{"formula": "BN", "sg": "F4̄3m, No. 216", "case": "Si_B–V_N pair, charge +2, atom: B with 3 N at 1.49 to 1.50 Å, 1.8 Å from the defect", "xc": "r2SCAN ΔSCF", "remark": "such values missed their lab check, which had only other elements", "ΔBE(B 1s) vs. defect-free bulk [eV]": 1.38, "initial-state contribution to the B 1s core-level shift relative to the perfect crystal [eV]": 1.95, "final-state contribution to the B 1s core-level shift relative to the perfect crystal [eV]": -0.57}
{"formula": "thermal ALD of MoSi2 on Si-terminated tetragonal MoSi2(112) from MoF6, then SiH3Cl", "case": "doses: 10 Pa for 2 s then 100 Pa for 10 s, with 5 s purges", "xc": "a mean-field microkinetic model on r2SCAN+rVV10//rev-vdW-DF2 (worse than guessing on published processes)", "remark": "this model missed its lab check; some by-products' volatility is assumed; saturation is unsure, as dense layers rebuild the surface; no growth of MoSi2, with solid MoF3 favoured; that may be false, as this functional puts deposition too far uphill; not yet steady", "net growth per cycle (GPC) of Mo at 200 °C [atoms/nm²]": 0.00, "net growth per cycle (GPC) of Si at 200 °C [atoms/nm²]": 0.00}
{"formula": "bare a-HfO₂", "case": "reaction Hf* + 4 CF3COOH(g) → Hf vacancy holding 4 H + Hf(CF3COO)4(g) at a top Hf atom (originally bonded to 5 O), simulation cell with a 1.19 nm² cross-section parallel to the surface", "xc": "rev-vdW-DF2//r2SCAN+rVV10", "remark": "r2SCAN+rVV10 missed its lab check on which materials etch; one patch of a glass that a learned potential made", "overall reaction energy per removed atom [eV]": -2.82}
{"formula": "a Si dangling bond (backed by three C) with added F near the interface of SiO2 on 4H-SiC(11-20)", "case": "0.8 Å into the 4H-SiC from interface 2", "xc": "r2SCAN meta-GGA", "remark": "one site in one model; shallow levels aren't counted; a lower structure may be missing", "q (stable for all E_F in the 4H-SiC gap) [e]": 0.00}
{"formula": "clean (111) facet of Cu", "case": "H2 adsorbed on a full inhibitor layer of 3-hexyne (bound by hexyne → C6H9* + ½ H2; 2.7 per nm²), cell footprint 1.48 nm²", "xc": "r2SCAN+rVV10", "remark": "this method missed its lab check on layers' densities and losses", "E_ads of the molecule (negative = bound) [eV]": -0.06}
{"formula": "ScAl₇N₈", "sg": "Cm, No. 8", "case": "Be_Al center, ordered alloy, Wyckoff position 2a, coordinated by 4 N at an average distance of 1.91 Å", "xc": "DD-RSH-CAM", "remark": "the carriers may be the host's own; a charge may not be stable; this method missed its lab check", "maximum stable charge state, q_max [e]": 1}
{"formula": "entrance-channel complex of the gas-phase RhCl(PF₃)₂ + Si₂H₆ → RhH(PF₃)₂ + SiH₃SiH₂Cl exchange reaction", "case": "multiplicity = 1", "xc": "r2SCAN-D4//ωB97X-D3(BJ)", "remark": "not checked against measurements", "ΔH_298 with respect to the isolated reactants [kJ mol⁻¹]": -95.8}
{"formula": "amorphous SiO2 with 4.1 OH per nm²", "case": "reaction O-H* + Mo(NtBu)2(NMe2)2 → O-Mo(NtBu)2(NMe2)* + HNMe2 (Mo(NtBu)2(NMe2)2 = bis(tert-butylimido)bis(dimethylamido)molybdenum) at a full inhibitor layer of acetic acid (bound by AcOH + OH* → C2H3O2* + H2O; 3.4 per nm²), 1.45 nm² cell", "xc": "r2SCAN+rVV10", "remark": "not checked against measurements; one patch of a glass that a learned potential made; the slab has a lower form", "final-state energy with products adsorbed, relative to reactants at infinite separation [eV]": -0.43}
{"formula": "P_1 on Co(0001)", "xc": "r2SCAN+rVV10", "remark": "not checked against measurements; the program warned about an electronic state", "ΔE_ads from the free atom (negative = exothermic) [eV]": -4.773}
{"formula": "surface-fluorinated bixbyite In₂O₃(111) (F coverage: 3.4 atoms/nm²)", "case": "reaction In(CH3)3* → In vacancy + In(CH3)3(g) at a top In atom (originally bonded to 3 O and 3 F), simulation cell with a 1.78 nm² cross-section parallel to the surface", "xc": "RPBE//r2SCAN+rVV10", "remark": "not checked against measurements; a state may be metastable", "E_des of the etch product [eV]": 0.27}
{"formula": "amorphous InGaZnO₄ with a surface OH density of 6.9 nm⁻²", "case": "Zn atom (in HOZn; bonded to O, and to 3 O of the surface) of the adsorbed product of the step O-ZnEt* + H2O → O-Zn(OH)* + C2H6 (earlier: ZnEt2 binds at O-H and loses Et as C2H6), at a coverage of 0.86/nm²", "xc": "r2SCAN ΔSCF on r2SCAN+rVV10 geometries", "remark": "its lab check passed, but had no case like this; one small patch, and a learned potential made the glass; the surface is metastable, as it has a lower form; its calibration, in a metal, may not carry over; the product may have lower forms", "Zn 2p3/2 binding energy (referenced to the vacuum level of the adsorbate-free surface, calibrated to one measured line) [eV]": 1026.83}
{"formula": "Mo", "sg": "Im-3m", "case": "O migration by the interstitial mechanism, at the highest saddle for diffusion in three dimensions, O next to 4 Mo", "xc": "r2SCAN meta-GGA", "remark": "rough, from a coarse k-mesh", "Ω_rel [Å³]": 9.6}